indium gallium zinc oxide [R3m], Ta dopant on a Ga site, ordered structure, +2 charge state, defect concentration 1×10²⁰ cm⁻³, electron-phonon scattering neglected by PBEsol (partly with r2SCAN force constants) + T-matrix and Boltzmann transport (remark: the same calculation in r2SCAN missed its lab check on dopants that give free carriers; the defect's scattering is probably a little low; the real, disordered material conducts heat much less well) => average rate of phonon scattering by defects at 0.5 THz from bond-stiffness changes alone 0.013 ns⁻¹, average rate of phonon scattering by defects at 1 THz from bond-stiffness changes alone 0.18 ns⁻¹, average rate of phonon scattering by defects at 1.5 THz from bond-stiffness changes alone 0.86 ns⁻¹, average rate of phonon scattering by defects at 2 THz from bond-stiffness changes alone 3.2 ns⁻¹, average rate of phonon scattering by defects at 3 THz from bond-stiffness changes alone 41 ns⁻¹, average rate of phonon scattering by defects at 4 THz from bond-stiffness changes alone 60 ns⁻¹
initially clean, siloxane-capped alpha-quartz SiO2(0001) after adsorption of 2.8 × 10¹⁴ HCl molecules/cm², reaction HCl(g) → HCl(surface, split or whole), surface unit cell of 1.44 nm² by HSE06//r2SCAN+rVV10 (remark: not checked against measurements; a rebuilt layer, which a real surface needn't reach) => average reaction energy from zero to this coverage -0.55 eV, average ΔE of reaction over the coverage range from 1.4 per nm² to the present coverage -0.40 eV